Within ωB97M-V/SMD//B3LYP-D4 with 12 explicit outer waters, the aqueous [Mo(C3H2O4)(H2O)4]⁺ ion (octahedral, quartet, ligand bound by 2 carboxyl O; ligand, in any protonation state: malonate) is found to have a Σq_IAO(outer H2O) of 0.48 e.

the aqueous [Y(H3SiO4)2(H2O)6]⁺ ion (dodecahedral, singlet, ligand bound by 2 O, protonated at O ×6; ligand, in any protonation state: silicate) was studied in ωB97M-V/SMD//B3LYP-D4 with 12 explicit outer waters, where its Σq_IAO(outer H2O) equals 0.43 e.

[Y(C4H3O6)(H2O)5] in water (square antiprismatic, singlet, ligand bound by 1 alcohol O and 2 carboxyl O, protonated at alcohol O; ligand, in any protonation state: L-tartrate) was studied in ωB97M-V/SMD//B3LYP-D4 with 12 explicit outer waters, where its Σq_IAO(outer H2O) equals -0.05 e.

the aqueous species Rh(NH3)5(H2O)³⁺ (oct., spin mult. 1) was studied in ωB97M-V/SMD//B3LYP-D4 with 12 explicit outer waters, where its Σq_IAO(outer H2O) equals 0.50 e.